DFT results

r²SCAN predicts that the (11-20) hexagonal ordered ZnW₀.₅Mo₀.₅N₂ surface (#187) (film thickness 5.8 Å) has a mean distance to the nearest neighbour of 1.905 Å, a distance between the film's outermost nuclei of 4.980 Å and a shortest distance between two atoms of 1.828 Å.

HSE06 predicts that V_Al⁰ (site 1 of 2) in tetragonal ordered Sc₀.₃₇₅Ga₀.₃₇₅Al₀.₂₅N (#81) (32-atom supercell, referenced to the pure elements) (remark: doubtful: it includes the strain energy of another functional's geometry) has a formation energy of 9.82 eV.

HISS predicts that the (110) orthorhombic Rb₂PdF₃Br surface (#38) (film thickness 3.6 Å) (remark: doubtful: it includes the strain energy of another functional's geometry) has a surface energy of 0.11 J/m².

HISS gives the (110) cubic Mn₂FeSn surface (#216) (film thickness 6.3 Å) a net magnetic moment of 2.94 μB per atom.